DFT results

Nb5TiC3N3 (P3m1, No. 156) / PET-OMat-S (machine-learned potential) / elastic constant C44 89.87 GPa / ν (Hill average) 0.286 / longitudinal wave velocity of the polycrystalline aggregate 7.886 km s⁻¹ / transverse elastic wave velocity in the polycrystal 4.314 km s⁻¹ / θD from the mean sound velocity 638.8 K
Cd3ZnSSe3 (P3m1, No. 156) / Stillinger-Weber (force field) / elastic constant C44 31.01 GPa / ν (Hill average) 0.268 / longitudinal wave velocity of the polycrystalline aggregate 4.416 km s⁻¹ / transverse elastic wave velocity in the polycrystal 2.485 km s⁻¹ / θD from the mean sound velocity 279.6 K